First-principles data

rev-vdW-DF2 run on reaction [CH3][N]1[SiH]2[N]([CH3])[C]12[CH3]* → [CH3][N]1[Si]2[N]([CH3])[C]12[CH3]* + H* on Ni/Si-terminated NiSi(010) (axes b < a < c) (remark: not checked against measurements; a pose with a barely broken bond is lower) finished: reaction energy (each species adsorbed separately) = 0.00 eV